DFT results

compound	system	theory	remark	result
adsorbed AlH(CH3)2 on the aluminum-terminated (001) surface of θ-phase CuAl2 already carrying 6.8 CH3 per square nanometer	slab area 1.46 × 10⁻¹⁴ cm² per cell	rev-vdW-DF2	the surface itself rearranges; the layer rearranges into a higher form than its reference, and a lower one may exist	shortest aluminum-aluminum bond from adsorbate to surface 2.65 angstrom; closest C(ads)–Al(surf) contact 2.33 angstrom; closest H(ads)–Al(surf) contact 1.74 angstrom; maximum Al–C bond distance in the adsorbate 2.06 angstrom; Al–H bond distance in the adsorbate 1.71 angstrom
AlH3(N(CH3)3) adsorbed on Al/Sc-terminated Al3Sc(111)	-	rev-vdW-DF2	some starts fell apart, so it may be short-lived	shortest aluminum-aluminum bond from adsorbate to surface 2.73 angstrom; closest Al(ads)–Sc(surf) contact 2.92 angstrom; closest H(ads)–Sc(surf) contact 2.02 angstrom; closest H(ads)–Al(surf) contact 1.79 angstrom; Al–N bond distance in the adsorbate 2.10 angstrom; C–N bond distance in the adsorbate 1.48 angstrom
adsorbed AlH(CH3) on Al-terminated RuAl(100) carrying 16.7 pre-adsorbed O per nm²	slab area 1.07 × 10⁻¹⁴ cm² per cell	rev-vdW-DF2	the surface itself rearranges; the layer rearranges into a lower form than its reference; an adsorbed state may be short-lived	shortest aluminum-aluminum bond from adsorbate to surface 3.15 angstrom; Al–C bond distance in the adsorbate 1.97 angstrom; maximum C–H bond distance in the adsorbate 1.11 angstrom; Al–H bond distance in the adsorbate 1.59 angstrom
AlH2 adsorbed on Al-terminated Al3Ti(110)	-	rev-vdW-DF2	-	shortest aluminum-aluminum bond from adsorbate to surface 2.65 angstrom; closest Al(ads)–Ti(surf) contact 2.66 angstrom; closest H(ads)–Al(surf) contact 1.73 angstrom; maximum Al–H bond distance in the adsorbate 1.83 angstrom
adsorbed AlH(CH3)Br on the Al-terminated γ-TiAl(110) surface	-	rev-vdW-DF2	some starts fell apart, so it may be short-lived	shortest aluminum-aluminum bond from adsorbate to surface 2.66 angstrom; closest Al(ads)–Ti(surf) contact 2.81 angstrom; closest Br(ads)–Al(surf) contact 2.54 angstrom; closest H(ads)–Al(surf) contact 1.74 angstrom; Al–Br bond distance in the adsorbate 2.56 angstrom; Al–C bond distance in the adsorbate 1.98 angstrom
Al(CH3CH(CH2)CH3)F2* on Al-terminated Al3Ta(110)	-	rev-vdW-DF2	-	shortest aluminum-aluminum bond from adsorbate to surface 2.78 angstrom; closest Al(ads)–Ta(surf) contact 2.83 angstrom; closest F(ads)–Al(surf) contact 1.87 angstrom; Al–C bond distance in the adsorbate 1.97 angstrom; d_C–C of the adsorbed species 1.53 angstrom; maximum Al–F bond distance in the adsorbate 1.87 angstrom